Formula & Case & Method & Remark & ε(0/-1) − E_VBM, Si0.75Ge0.25 [eV] & ε(-1/-2) − E_VBM, Si0.75Ge0.25 [eV] \\
\hline
near-interfacial silicon vacancy in a SiO2/Si0.75Ge0.25 heterostructure ((110) orientation, Si0.75Ge0.25 strained in plane to match silicon) & 8.7-Å depth into Si0.75Ge0.25 relative to interface 1, bonded to 4 Si atoms & HISS & one site in one model; a nearby site is lower; a lower state of another sort isn't counted; the same calculation in HSE06 missed its lab check & 0.70 & 0.91 \\